Within hybrid DFT (HSE06), sodium aluminum dioxide (NaAlO2) (#227) is found to have a calculated band gap of 2.9 eV.